First-principles data

| formula | system | theory | remark | result |
|---|---|---|---|---|
| gaseous SO2Br | name: bromodioxosulfur | ωB97X-D3(BJ) | - | ZPE 0.245 eV |
| stack of α-In2Se3-type In2S3 (fourfold side up), α-In2Se3-type In2S3 (fourfold side down) and α-In2Se3-type In2S3 (fourfold side down) (bottom to top) in AcBbA BaAcB AbBcA stacking | stacking order: bottom → top, anions: uppercase | rev-vdW-DF2 with spin-orbit coupling | not checked against measurements; rough, as the gap is nearly or fully closed | difference in mean electrostatic potential at the atomic sites (layer 2 minus layer 1, counted from the bottom) 125.9 mV; difference in mean electrostatic potential at the atomic sites (layer 3 minus layer 2, counted from the bottom) -1148.2 mV |